First-principles data

HSE06 gives oxygen-vacancy–sulfur complex near the interface of an amorphous SiO2 film on amorphous InGaZnO4 (within non-crystalline InGaZnO4, 0.8 Å from interface no. 1) (remark: one site in one model; a metastable level; the glass itself may hold the carrier; this method missed its lab check) a transition level above valence band of amorphous InGaZnO4 (+3/+2) of 1.64 eV and a transition level above valence band of amorphous InGaZnO4 (+2/+1) of 2.28 eV. TASK predicts that C_O near the a-Al2O3/a-InGaZnO4 interface (within non-crystalline InGaZnO4, 1.2 Å from interface no. 1) (remark: one site in one model; a metastable level in HSE06; the glass itself may hold the carrier; includes a wider rearrangement of the stack; the same calculation in HSE06 missed its lab check) has a transition level above valence band of amorphous InGaZnO4 (+3/+2) of 1.60 eV, a transition level above valence band of amorphous InGaZnO4 (+2/+1) of 1.94 eV and a transition level above valence band of amorphous InGaZnO4 (+1/0) of 1.94 eV.